Relaxed structures from a DFT study of SiH2Cl2 adsorbed on Si-terminated MnP-type RhSi(011) (axes b < a < c) precovered with 8.8 Cl per nm²

They can include metastable forms and reference structures, such as a clean host or a free molecule. Learned potentials proposed many of the starting structures, and made any amorphous part.

A slab (Cl16H2Rh48Si49), relaxed in rev-vdW-DF2 with the first 48 atoms held:
115
Lattice="13.2151 0 0 -5.5688 11.9845 0 0 0 27.5" pbc="T T F"
Si 12.645 1.027 6
Si 5.431 1.414 6
Si 7.949 4.023 6
Si 0.735 4.41 6
Si 3.253 7.019 6
Si 9.255 7.406 6
Si -1.443 10.016 6
Si 4.559 10.403 6
Rh 10.353 0.718 6.726
Rh 1.421 2.201 6.726
Rh 5.657 3.714 6.726
Rh 9.94 5.197 6.726
Rh 0.961 6.71 6.726
Rh 5.244 8.194 6.726
Rh -3.735 9.707 6.726
Rh 0.548 11.19 6.726
Rh 3.475 0.243 6.992
Rh 7.711 1.756 6.992
Rh -1.221 3.239 6.992
Rh 3.015 4.752 6.992
Rh 7.298 6.235 6.992
Rh -1.681 7.748 6.992
Rh 2.602 9.231 6.992
Rh 6.838 10.744 6.992
Si 3.701 2.543 7.718
Si 9.702 2.93 7.718
Si -0.995 5.539 7.718
Si 5.006 5.926 7.718
Si 7.524 8.535 7.718
Si 0.31 8.922 7.718
Si 2.828 11.531 7.718
Si -4.386 11.918 7.718
Si 0.161 2.173 8.795
Si 6.162 2.559 8.795
Si 8.68 5.169 8.795
Si 1.466 5.556 8.795
Si 3.984 8.165 8.795
Si -3.23 8.552 8.795
Si -0.712 11.161 8.795
Si 5.289 11.548 8.795
Rh 6.848 0.35 9.521
Rh 11.084 1.863 9.521
Rh 2.152 3.346 9.521
Rh 6.388 4.859 9.521
Rh -2.544 6.343 9.521
Rh 1.692 7.856 9.521
Rh 5.975 9.339 9.521
Rh -3.004 10.852 9.521
Rh 4.246 1.415 9.733
Rh -0.95 8.931 9.713
Rh 8.447 2.935 9.783
Rh -0.458 4.4 9.791
Rh 3.752 5.929 9.788
Rh 8.047 7.381 9.754
Rh 3.362 10.397 9.797
Rh 7.571 11.925 9.8
Si 9.099 0.729 10.517
Si 1.964 1.07 10.482
Si 4.403 3.715 10.512
Si 10.479 4.077 10.513
Si -0.285 6.728 10.466
Si 5.78 7.066 10.506
Si 8.238 9.71 10.51
Si 1.07 10.05 10.511
Si 5.622 0.384 11.641
Si 11.637 0.822 11.613
Si 0.951 3.386 11.605
Si 6.928 3.788 11.593
Si 9.494 6.437 11.647
Si 2.251 6.787 11.594
Si 4.796 9.414 11.608
Si -2.423 9.799 11.701
Rh 3.31 0.151 12.188
Rh -1.689 7.571 12.163
Rh 7.619 1.575 12.283
Rh -1.355 3.116 12.325
Rh 2.924 4.566 12.297
Rh 7.176 6.095 12.264
Rh 2.491 9.066 12.305
Rh 6.768 10.587 12.34
Rh 8.814 8.609 12.436
Rh 0.694 1.15 12.493
Rh 5.002 2.622 12.493
Rh 9.188 4.137 12.453
Rh 0.314 5.613 12.472
Rh 4.531 7.138 12.489
Rh -0.144 10.129 12.465
Rh 4.133 11.616 12.499
Si 9.809 1.982 13.344
Si -1.962 5.354 13.296
Si 0.392 7.932 13.312
Si 6.591 8.248 13.302
Si -4.129 10.925 13.283
Si 1.871 11.223 13.334
Si 2.787 2.186 13.358
Si 5.113 4.953 13.351
Cl 6.368 1.911 14.381
Cl -0.46 2.143 14.401
Cl 1.667 4.959 14.384
Cl 8.018 5.105 14.357
Cl 3.329 8.094 14.391
Cl 5.539 10.981 14.413
Cl -3.889 10.682 15.319
Cl 9.695 2.012 15.403
Cl 2.82 2.106 15.418
Cl 4.996 4.958 15.41
Cl -2.053 5.447 15.353
Cl 0.177 8.104 15.361
Cl 6.771 8.136 15.356
Cl 1.982 11.11 15.401
H -1.027 11.539 16.059
Si -0.739 11.675 17.505
Cl 5.786 1.483 17.836
H 0.107 10.582 18.041
Cl -2.527 11.667 18.524

A slab (Cl16H2Rh48Si49), relaxed in rev-vdW-DF2 with the first 48 atoms held:
115
Lattice="13.2151 0 0 -5.5688 11.9845 0 0 0 27.5" pbc="T T F"
Si 12.645 1.027 6
Si 5.431 1.414 6
Si 7.949 4.023 6
Si 0.735 4.41 6
Si 3.253 7.019 6
Si 9.255 7.406 6
Si -1.443 10.016 6
Si 4.559 10.403 6
Rh 10.353 0.718 6.726
Rh 1.421 2.201 6.726
Rh 5.657 3.714 6.726
Rh 9.94 5.197 6.726
Rh 0.961 6.71 6.726
Rh 5.244 8.194 6.726
Rh -3.735 9.707 6.726
Rh 0.548 11.19 6.726
Rh 3.475 0.243 6.992
Rh 7.711 1.756 6.992
Rh -1.221 3.239 6.992
Rh 3.015 4.752 6.992
Rh 7.298 6.235 6.992
Rh -1.681 7.748 6.992
Rh 2.602 9.231 6.992
Rh 6.838 10.744 6.992
Si 3.701 2.543 7.718
Si 9.702 2.93 7.718
Si -0.995 5.539 7.718
Si 5.006 5.926 7.718
Si 7.524 8.535 7.718
Si 0.31 8.922 7.718
Si 2.828 11.531 7.718
Si -4.386 11.918 7.718
Si 0.161 2.173 8.795
Si 6.162 2.559 8.795
Si 8.68 5.169 8.795
Si 1.466 5.556 8.795
Si 3.984 8.165 8.795
Si -3.23 8.552 8.795
Si -0.712 11.161 8.795
Si 5.289 11.548 8.795
Rh 6.848 0.35 9.521
Rh 11.084 1.863 9.521
Rh 2.152 3.346 9.521
Rh 6.388 4.859 9.521
Rh -2.544 6.343 9.521
Rh 1.692 7.856 9.521
Rh 5.975 9.339 9.521
Rh -3.004 10.852 9.521
Rh 4.248 1.417 9.734
Rh -0.95 8.93 9.712
Rh 8.447 2.935 9.785
Rh -0.458 4.4 9.792
Rh 3.752 5.931 9.788
Rh 8.047 7.382 9.755
Rh 3.362 10.398 9.797
Rh 7.571 11.924 9.803
Si 9.099 0.728 10.523
Si 1.964 1.07 10.483
Si 4.403 3.717 10.509
Si 10.48 4.076 10.515
Si -0.284 6.728 10.466
Si 5.78 7.068 10.507
Si 8.235 9.71 10.513
Si 1.071 10.051 10.507
Si 5.626 0.381 11.644
Si 11.638 0.822 11.616
Si 0.953 3.384 11.605
Si 6.931 3.79 11.592
Si 9.495 6.436 11.646
Si 2.251 6.79 11.595
Si 4.798 9.42 11.608
Si -2.424 9.796 11.696
Rh 3.312 0.15 12.184
Rh -1.689 7.568 12.162
Rh 7.62 1.578 12.29
Rh -1.354 3.115 12.328
Rh 2.925 4.568 12.294
Rh 7.177 6.097 12.266
Rh 2.492 9.069 12.305
Rh 8.815 8.61 12.438
Rh 6.77 10.589 12.351
Rh 0.699 1.15 12.5
Rh 5.002 2.62 12.485
Rh 9.19 4.137 12.456
Rh 0.316 5.609 12.47
Rh 4.532 7.143 12.49
Rh -0.149 10.122 12.454
Rh 4.131 11.617 12.51
Si 9.811 1.981 13.347
Si 5.116 4.957 13.339
Si -1.958 5.353 13.297
Si 0.393 7.931 13.308
Si 6.59 8.252 13.3
Si -4.12 10.924 13.288
Si 1.863 11.224 13.335
Si 2.793 2.184 13.359
Cl 6.372 1.956 14.384
Cl -0.455 2.142 14.405
Cl 1.671 4.953 14.383
Cl 8.03 5.12 14.359
Cl 3.327 8.101 14.391
Cl 5.529 10.972 14.423
Cl -3.818 10.672 15.318
Cl 9.7 2.004 15.408
Cl 2.854 2.091 15.419
Cl 5 4.968 15.4
Cl -2.042 5.438 15.357
Cl 0.173 8.093 15.352
Cl 6.79 8.143 15.355
Cl 1.85 11.121 15.396
Cl 2.572 6.56 17.762
Cl 4.192 9.516 17.78
H 5.429 6.913 17.999
Si 4.201 7.585 18.484
H 4.107 7.627 19.962

A slab (Cl16H2Rh48Si49), relaxed in rev-vdW-DF2 with the first 48 atoms held:
115
Lattice="13.2151 0 0 -5.5688 11.9845 0 0 0 27.5" pbc="T T F"
Si 12.645 1.027 6
Si 5.431 1.414 6
Si 7.949 4.023 6
Si 0.735 4.41 6
Si 3.253 7.019 6
Si 9.255 7.406 6
Si -1.443 10.016 6
Si 4.559 10.403 6
Rh 10.353 0.718 6.726
Rh 1.421 2.201 6.726
Rh 5.657 3.714 6.726
Rh 9.94 5.197 6.726
Rh 0.961 6.71 6.726
Rh 5.244 8.194 6.726
Rh -3.735 9.707 6.726
Rh 0.548 11.19 6.726
Rh 3.475 0.243 6.992
Rh 7.711 1.756 6.992
Rh -1.221 3.239 6.992
Rh 3.015 4.752 6.992
Rh 7.298 6.235 6.992
Rh -1.681 7.748 6.992
Rh 2.602 9.231 6.992
Rh 6.838 10.744 6.992
Si 3.701 2.543 7.718
Si 9.702 2.93 7.718
Si -0.995 5.539 7.718
Si 5.006 5.926 7.718
Si 7.524 8.535 7.718
Si 0.31 8.922 7.718
Si 2.828 11.531 7.718
Si -4.386 11.918 7.718
Si 0.161 2.173 8.795
Si 6.162 2.559 8.795
Si 8.68 5.169 8.795
Si 1.466 5.556 8.795
Si 3.984 8.165 8.795
Si -3.23 8.552 8.795
Si -0.712 11.161 8.795
Si 5.289 11.548 8.795
Rh 6.848 0.35 9.521
Rh 11.084 1.863 9.521
Rh 2.152 3.346 9.521
Rh 6.388 4.859 9.521
Rh -2.544 6.343 9.521
Rh 1.692 7.856 9.521
Rh 5.975 9.339 9.521
Rh -3.004 10.852 9.521
Rh 4.248 1.415 9.742
Rh 8.073 7.41 9.743
Rh 8.44 2.921 9.754
Rh -0.457 4.403 9.795
Rh 3.753 5.93 9.796
Rh -0.952 8.914 9.755
Rh 3.365 10.394 9.794
Rh 7.576 11.925 9.794
Si 9.107 0.726 10.501
Si 1.973 1.071 10.483
Si 4.421 3.723 10.512
Si 10.473 4.054 10.512
Si -0.286 6.718 10.507
Si 5.796 7.062 10.482
Si 8.246 9.717 10.507
Si 1.08 10.044 10.517
Si 5.619 0.38 11.638
Si 11.651 0.793 11.598
Si 0.984 3.402 11.61
Si 6.97 3.835 11.649
Si 9.45 6.372 11.645
Si 2.261 6.782 11.598
Si 4.806 9.386 11.608
Si -2.418 9.834 11.648
Rh 3.308 0.147 12.209
Rh 7.643 1.589 12.24
Rh 7.135 6.136 12.201
Rh -1.333 3.079 12.311
Rh 2.958 4.577 12.329
Rh -1.745 7.591 12.253
Rh 2.492 9.065 12.31
Rh 6.779 10.568 12.313
Rh 8.835 8.577 12.449
Rh 0.707 1.158 12.475
Rh 5.01 2.586 12.457
Rh 9.249 4.136 12.46
Rh 0.312 5.602 12.495
Rh 4.536 7.143 12.482
Rh -0.135 10.136 12.474
Rh 4.137 11.59 12.482
Si 9.831 1.935 13.296
Si 5.246 4.959 13.308
Si -1.946 5.232 13.329
Si 0.446 7.928 13.302
Si -4.161 10.96 13.299
Si 1.885 11.22 13.333
Si 2.809 2.209 13.354
Si 6.639 8.195 13.351
Cl 6.385 1.883 14.343
Cl -0.453 2.112 14.389
Cl 1.717 4.978 14.407
Cl -2.98 7.976 14.351
Cl 3.378 8.092 14.39
Cl 5.544 10.961 14.394
Cl 9.642 2.042 15.348
Cl 2.879 2.147 15.413
Cl 5.379 4.899 15.364
Cl -1.975 5.146 15.392
Cl 0.266 8.041 15.36
Cl 6.726 8.124 15.409
Cl -4.112 10.93 15.357
Cl 1.998 11.106 15.399
H -1.113 11.35 15.976
Si -0.785 11.433 17.419
Cl 5.661 1.271 17.806
H 0.129 10.362 17.88
Cl -2.533 11.289 18.497

A slab (Cl16H2Rh48Si49), relaxed in rev-vdW-DF2 with the first 48 atoms held:
115
Lattice="13.2151 0 0 -5.5688 11.9845 0 0 0 27.5" pbc="T T F"
Si 12.645 1.027 6
Si 5.431 1.414 6
Si 7.949 4.023 6
Si 0.735 4.41 6
Si 3.253 7.019 6
Si 9.255 7.406 6
Si -1.443 10.016 6
Si 4.559 10.403 6
Rh 10.353 0.718 6.726
Rh 1.421 2.201 6.726
Rh 5.657 3.714 6.726
Rh 9.94 5.197 6.726
Rh 0.961 6.71 6.726
Rh 5.244 8.194 6.726
Rh -3.735 9.707 6.726
Rh 0.548 11.19 6.726
Rh 3.475 0.243 6.992
Rh 7.711 1.756 6.992
Rh -1.221 3.239 6.992
Rh 3.015 4.752 6.992
Rh 7.298 6.235 6.992
Rh -1.681 7.748 6.992
Rh 2.602 9.231 6.992
Rh 6.838 10.744 6.992
Si 3.701 2.543 7.718
Si 9.702 2.93 7.718
Si -0.995 5.539 7.718
Si 5.006 5.926 7.718
Si 7.524 8.535 7.718
Si 0.31 8.922 7.718
Si 2.828 11.531 7.718
Si -4.386 11.918 7.718
Si 0.161 2.173 8.795
Si 6.162 2.559 8.795
Si 8.68 5.169 8.795
Si 1.466 5.556 8.795
Si 3.984 8.165 8.795
Si -3.23 8.552 8.795
Si -0.712 11.161 8.795
Si 5.289 11.548 8.795
Rh 6.848 0.35 9.521
Rh 11.084 1.863 9.521
Rh 2.152 3.346 9.521
Rh 6.388 4.859 9.521
Rh -2.544 6.343 9.521
Rh 1.692 7.856 9.521
Rh 5.975 9.339 9.521
Rh -3.004 10.852 9.521
Rh 4.249 1.417 9.734
Rh -0.95 8.929 9.714
Rh 8.447 2.936 9.786
Rh -0.457 4.401 9.789
Rh 3.752 5.931 9.788
Rh 8.047 7.382 9.756
Rh 3.362 10.398 9.799
Rh 7.571 11.923 9.801
Si 9.097 0.73 10.521
Si 1.966 1.069 10.479
Si 4.405 3.717 10.509
Si 10.48 4.078 10.511
Si -0.286 6.729 10.466
Si 5.781 7.067 10.508
Si 8.236 9.708 10.515
Si 1.07 10.05 10.509
Si 5.625 0.379 11.646
Si 11.635 0.816 11.611
Si 0.955 3.382 11.602
Si 6.93 3.793 11.596
Si 9.492 6.439 11.648
Si 2.25 6.789 11.594
Si 4.794 9.416 11.608
Si -2.426 9.792 11.701
Rh 3.311 0.146 12.181
Rh -1.692 7.561 12.169
Rh 7.619 1.578 12.29
Rh -1.354 3.109 12.313
Rh 2.928 4.566 12.293
Rh 7.178 6.1 12.274
Rh 2.488 9.067 12.308
Rh 6.766 10.588 12.347
Rh 8.813 8.611 12.446
Rh 0.696 1.149 12.49
Rh 5.002 2.616 12.483
Rh 9.189 4.136 12.453
Rh 0.32 5.606 12.463
Rh 4.527 7.141 12.486
Rh -0.151 10.118 12.456
Rh 4.128 11.615 12.506
Si 9.808 1.981 13.345
Si 5.117 4.958 13.34
Si -1.951 5.341 13.289
Si 0.387 7.927 13.314
Si 6.583 8.254 13.305
Si -4.127 10.928 13.286
Si 1.861 11.222 13.335
Si 2.793 2.18 13.356
Cl 6.378 1.966 14.384
Cl -0.457 2.138 14.393
Cl 1.673 4.948 14.379
Cl 8.07 5.157 14.363
Cl 3.323 8.099 14.393
Cl 5.53 10.991 14.418
Cl -3.867 10.729 15.324
Cl 9.697 2.008 15.405
Cl 2.855 2.09 15.414
Cl 5.024 4.971 15.399
Cl -1.956 5.306 15.356
Cl 0.169 8.065 15.365
Cl 6.723 8.153 15.363
Cl 1.843 11.123 15.398
H -3.487 7.831 16.129
Si 9.719 7.505 17.572
Cl 8.508 5.87 17.884
H -2.15 7.203 18.114
Cl 8.954 9.122 18.59

A slab (Cl16H2Rh48Si49), relaxed in rev-vdW-DF2 with the first 48 atoms held:
115
Lattice="13.2151 0 0 -5.5688 11.9845 0 0 0 27.5" pbc="T T F"
Si 12.645 1.027 6
Si 5.431 1.414 6
Si 7.949 4.023 6
Si 0.735 4.41 6
Si 3.253 7.019 6
Si 9.255 7.406 6
Si -1.443 10.016 6
Si 4.559 10.403 6
Rh 10.353 0.718 6.726
Rh 1.421 2.201 6.726
Rh 5.657 3.714 6.726
Rh 9.94 5.197 6.726
Rh 0.961 6.71 6.726
Rh 5.244 8.194 6.726
Rh -3.735 9.707 6.726
Rh 0.548 11.19 6.726
Rh 3.475 0.243 6.992
Rh 7.711 1.756 6.992
Rh -1.221 3.239 6.992
Rh 3.015 4.752 6.992
Rh 7.298 6.235 6.992
Rh -1.681 7.748 6.992
Rh 2.602 9.231 6.992
Rh 6.838 10.744 6.992
Si 3.701 2.543 7.718
Si 9.702 2.93 7.718
Si -0.995 5.539 7.718
Si 5.006 5.926 7.718
Si 7.524 8.535 7.718
Si 0.31 8.922 7.718
Si 2.828 11.531 7.718
Si -4.386 11.918 7.718
Si 0.161 2.173 8.795
Si 6.162 2.559 8.795
Si 8.68 5.169 8.795
Si 1.466 5.556 8.795
Si 3.984 8.165 8.795
Si -3.23 8.552 8.795
Si -0.712 11.161 8.795
Si 5.289 11.548 8.795
Rh 6.848 0.35 9.521
Rh 11.084 1.863 9.521
Rh 2.152 3.346 9.521
Rh 6.388 4.859 9.521
Rh -2.544 6.343 9.521
Rh 1.692 7.856 9.521
Rh 5.975 9.339 9.521
Rh -3.004 10.852 9.521
Rh 8.453 2.947 9.734
Rh 4.226 1.399 9.772
Rh -0.464 4.407 9.797
Rh 3.751 5.933 9.807
Rh 8.059 7.404 9.787
Rh -0.944 8.93 9.796
Rh 3.364 10.394 9.799
Rh 7.572 11.925 9.789
Si 9.101 0.738 10.477
Si 1.954 1.073 10.503
Si 4.386 3.71 10.507
Si 10.465 4.065 10.517
Si -0.296 6.725 10.523
Si 5.773 7.071 10.517
Si 8.223 9.721 10.513
Si 1.089 10.072 10.518
Si 5.681 0.455 11.649
Si 11.626 0.808 11.6
Si 0.95 3.423 11.595
Si 6.969 3.754 11.604
Si 9.487 6.396 11.6
Si 2.242 6.833 11.617
Si 4.779 9.396 11.603
Si -2.452 9.795 11.598
Rh 7.702 1.568 12.194
Rh 3.368 0.127 12.278
Rh -1.345 3.091 12.305
Rh 7.179 6.103 12.271
Rh -1.771 7.58 12.313
Rh 2.48 9.112 12.343
Rh 6.757 10.574 12.307
Rh 2.914 4.601 12.351
Rh 0.697 1.147 12.48
Rh 4.993 2.655 12.483
Rh 9.223 4.147 12.499
Rh 0.3 5.633 12.502
Rh 4.535 7.153 12.534
Rh 8.831 8.621 12.486
Rh -0.196 10.133 12.46
Rh 4.14 11.604 12.476
Si 5.181 4.932 13.152
Si 9.774 1.956 13.349
Si 2.734 2.257 13.289
Si 0.425 7.981 13.348
Si 6.605 8.252 13.345
Si -4.268 10.958 13.338
Si 1.862 11.355 13.309
Si -1.936 5.241 13.353
Cl -0.48 2.121 14.392
Cl 1.675 4.989 14.428
Cl 7.917 5.058 14.394
Cl -3.032 7.946 14.4
Cl 3.368 8.165 14.437
Cl 5.495 10.967 14.392
Cl -1.345 11.14 14.369
H 6.238 2.487 15.346
Cl 9.673 1.985 15.413
Cl 2.873 2.137 15.368
Cl -1.894 5.134 15.417
Cl 0.309 8.009 15.412
Cl 6.668 8.127 15.412
Cl -4.379 10.969 15.402
Cl 1.789 11.406 15.38
Cl 4.897 5.038 15.709
Si 5.848 3.308 16.517
H 4.853 2.724 17.439
Cl 7.451 3.933 17.613
